Calculations on KLuO2 [P63/mmc] with hybrid DFT (HSE06) yield a calculated electronic band gap of 5.32 eV.
Calculations on cubic CaSiO3 perovskite [Pm-3m] (-1.5% uniaxial strain along [001]) with TASK yield an effective mass of electrons of 0.46 m0.
Calculations on monoclinic intermetallic ScAu6Zn [C2/m, monoclinic] (P4/mmm-type ordering) with DFT (PBEsol) yield a unit-cell edge length a of 8.225 Å, a unit cell dimension b of 8.209 Å, a c of 4.016 Å, a mass density of 15.83 g/cm³ and a ⟨d_NN⟩ of 2.864 Å.
Calculations on Mg2Sc6O [Fm-3m] (-1.5% biaxial strain in the (110) plane) with revTPSS yield a near-Fermi-level density of states (DOS, window half-width ≈ 0.2 eV) of 1.037 states/eV per atom.
Calculations on triclinic calcium selenide (Ca2Se3) [P-1, triclinic] with DFT (PBEsol) yield a Debye temperature Θ_D from the average sound velocity of 241.8 K.
With DFT (PBEsol), we obtain for trigonal GaAl6BN8 [P3m1, trigonal] a lowest optical phonon frequency at Γ (imaginary shown as negative) of 82.38 cm-1, a mean high-frequency relative permittivity of 4.818, a directionally averaged long-wavelength refractive index of 2.195 and a birefringence Δn (n_e − n_o) of 0.007.
With hybrid DFT (HSE06), we obtain for cubic intermetallic UPd4Al [F-43m, cubic] (remark: doubtful: a missing or small moment may come from starting with too little spin, or none) a formation energy from the elements of -0.51 eV atom⁻¹.
Calculations on BaSr3O3 [Imm2] (+1% biaxial strain in the (001) plane) with DFT (r2SCAN) yield a volume of 27.9 A^3/atom.
Calculations on rhombohedral tantalum gallium selenide (Ta2GaSe2) [R-3m, rhombohedral] with LDA (VWN) yield a near-Fermi-level density of states (DOS, window half-width ≈ 0.2 eV) of 0.440 states/eV per atom.
With N12, we obtain for orthorhombic intermetallic Fe2PtPd [Pmmm, orthorhombic] a net magnetic moment μ of 1.57 μB per atom.
Calculations on tetragonal intermetallic Ir5Ni3 [I-4m2, tetragonal] with r2SCAN-L yield a near-Fermi-level density of states (DOS, window half-width ≈ 0.2 eV) of 1.639 states/eV per atom.
Calculations on orthorhombic titanium vanadium oxide (Ti3VO8) [Immm, orthorhombic] ((100) plane strained biaxially by -0.75%) with DFT (r2SCAN) yield a unit-cell edge length a of 5.956 Å, a unit cell dimension b of 6.395 Å, a c of 6.426 Å, a mass density of 4.376 g/cm³, a ⟨d_NN⟩ of 1.932 Å and a shortest center-to-vertex distance in the O coordination polyhedron of 1.900 Å.